r2SCAN run on RbNa2Ge17 (Fd-3m) finished: states at the Fermi level = 0.33 per eV per atom
r2SCAN run on CuNbZn (I4mm) finished: states at the Fermi level = 0.50 per eV per atom
r2SCAN+rVV10 run on Au2SnTe3 (C2/m) finished: states at the Fermi level = 0.44 per eV per atom
r2SCAN run on Bi2Sc3Se (Fddd) finished: states at the Fermi level = 0.44 per eV per atom
r2SCAN run on BaGa2Pd2Y (P-3m1) finished: states at the Fermi level = 0.71 per eV per atom
r2SCAN run on Cu2P2Ti (P63/mmc) finished: states at the Fermi level = 0.38 per eV per atom
r2SCAN run on ordered V3Ge0.75Si0.25 (Pmmm) finished: states at the Fermi level = 1.20 per eV per atom
r2SCAN run on AgAl (P4/nmm) finished: states at the Fermi level = 0.24 per eV per atom